Simulation summary

formula & space group & system & method & moment within spheres of topmost atoms (Co) [μB] \\
\hline
CoNb₂O₆ & Pbcn & (100) slab, terminated by a half-occupied layer of Co, with O beneath & r2SCAN+U & 2.39 \\